Al2 Ga1 Ir1 in Cmcm; r2SCAN; electron-phonon coupling constant λ 0.315; electrons' mean free path at 300 K 8.643 nm
Fe3 Mn1 in Pm3̄n; HSE06; volume 14 Å³ per atom